formula, functional, result
S-substituted (10-13) grain boundary of Ru (large-volume site), "r²SCAN (relaxing)", segregation energy per defect -0.829 eV; excess volume 0.820 Å; specific resistance 0.5901 fΩ m²
monolayer Be/Ni(111) surface with adsorbed oxygen, PET-MAD (a learned potential), O adsorption energy at 1/4 ML -5.62 eV; O adsorption energy from 1/4 to 1/2 ML -5.77 eV; O adsorption energy from 1/2 to 1 ML -5.20 eV; upright O vibration at 1/4 ML 490 cm⁻¹